Simulation summary

gaseous Pt(CO)3(SMe2)⁺, doublet, cation of: tricarbonyl(dimethyl sulfide)platinum by ωB97X-D3(BJ) -> highest Hirshfeld spin population on one carbonyl ligand 0.14, Hirshfeld spin population on the dimethyl sulfide ligand 0.15